HSE run on low-density amorphous InGaZnO₄ (4.75 g/cm³), O vacancy (charge +1; the missing O was bonded to 2 In and 1 Ga; nearest metals Ga at 1.7 Å, In at 2.3 Å, In at 2.3 Å, Ga at 3.3 Å and Zn at 3.3 Å) (remark: not checked against measurements; a learned potential made the glass) finished: energy relative to the mean of the two neighbouring charge states (positive if this form is never stable) = 0.61 eV